Simulation summary

Mg3BN3 (P63/mmc), -1.5% uniaxial strain along [1-100] by mBEEF -> calculated smallest direct gap 2.098 eV
Mg3Y4Al (P4/mmm) by DFT-PBEsol -> elastic tensor component C33 60.25 GPa, elastic tensor component C44 53.10 GPa, VRH Poisson's ratio 0.268, isotropic aggregate V_P 4.772 km s⁻¹, v_t (polycrystal) 2.687 km s⁻¹, Debye temperature (elastic) 302.3 K
Cu3AuZn4 (P4/mmm) by DFT-r2SCAN -> E_form -0.13 eV per atom
CrAl3 (I4/mmm) by DFT-PBEsol (remark: not the ground state) -> net spin moment 0.25 μB per atom
CaCd3O4 (Pm-3m) by optB86b-vdW -> average DOS within approximately ±0.2 eV of the Fermi level 0.112 states/eV per atom
Ba2AuP (Fm-3m) by DFT-PBEsol (remark: without LO-TO splitting) -> highest-frequency Γ mode without LO–TO splitting 146 1/cm
BaCuGe2 (R-3m), on the lattice of BaPdGe2 by DFT-r2SCAN -> mean Fermi speed 5.734 10⁵ m/s, direction-averaged ω_p 4.167 eV, ω_p (basal plane) 4.585 eV, bare c-axis plasma frequency ω_p,c 3.169 eV, direction-averaged resistivity scaling figure of merit (ρ_0λ) 17.24 10⁻¹⁶ Ω m², bulk resistivity × MFP, basal plane 14.65 10⁻¹⁶ Ω m²
Ti4Cu3Hg (I4/mmm) by DFT-PBEsol -> average DOS within approximately ±0.4 eV of the Fermi level 1.124 states/eV per atom, Hill-averaged shear modulus G_H 29.37 GPa, E_VRH 82.18 GPa, frequency of the highest optical mode at Γ in the computed cell 306.0 1/cm, alloy formation enthalpy from the P4/mmm parent compounds TiHg and TiCu 39.89 meV atom⁻¹, VRH Poisson's ratio 0.399
La4BiAsSb2 (P2/m) by DFT-PBEsol (remark: without LO-TO splitting) -> highest-frequency Γ mode without LO–TO splitting 152 1/cm
In4Al3Sb3As4 (R3m) by PET-OMat-S (machine-learned potential) -> lowest Γ-point phonon frequency excluding acoustic modes (imaginary reported as negative) 23.89 1/cm
AlGeS2 (R-3m) by DFT-PBEsol -> average DOS within approximately ±0.2 eV of the Fermi level 0.209 states/eV per atom, mean Fermi speed 7.080 10⁵ m/s, Hill-averaged shear modulus G_H 28.70 GPa, E_VRH 75.67 GPa, elastic tensor component C11 117.3 GPa, elastic tensor component C12 41.09 GPa
L12 FePd3 (Pm-3m), at 2.5 GPa by DFT-PBEsol (remark: without LO-TO splitting) -> highest-frequency Γ mode without LO–TO splitting 232 1/cm
ReB2-type ruthenium diboride by PET-MAD-S 1.6 (machine-learned potential) (remark: without LO-TO splitting) -> highest-frequency Γ mode without LO–TO splitting 682 1/cm
monoclinic Cu2SiS3, -1.5% biaxial strain in the (001) plane by DFT-r2SCAN -> a-axis lattice constant 6.213 Å, unit-cell parameter b 10.94 Å, unit-cell edge length c 6.340 Å, crystallographic density D_x 4.073 g/cm3, average nearest-neighbour interatomic distance 2.163 Å, shortest Si nearest-neighbour distance 2.089 Å [expt.: Cu2SiS3 (low-temperature form, Cc): a = 5.29, c = 10.156 Å (298 K, on the paper's own axes); unstrained Cu2SiS3 (low-temperature, Cc): density = 3.63 g/cm³]
InGaPAs (R3m), -4.5% biaxial strain in the (0001) plane, other dimensions held by DFT-r2SCAN -> lowest Γ-point phonon frequency excluding acoustic modes (imaginary reported as negative) 38.96 1/cm
In2AlGaP2Sb2 (Cm) by DFT-HSE06 (remark: without LO-TO splitting) -> highest-frequency Γ mode without LO–TO splitting 368 1/cm